Formula & Space group & Case & Functional & Remark & Result \\
\hline
GeSe2 & C2/m, no. 12 & substitutional iodine impurity at the selenium site (ISe), 1 in every 24 substituted & r2SCAN+D3(BJ) & doubtful: the moment doesn't fit the electron count, so bands are partly filled on this k-mesh & total magnetization of the cell 0.750 μ_B; maximum site-projected spin moment 0.086 μ_B \\
TiFe2Ga & Fm-3m & neutral Ga-on-Ti antisite, 32-atom cell & DFT (PBEsol) & doubtful & total magnetization of the cell 7.513 μ_B \\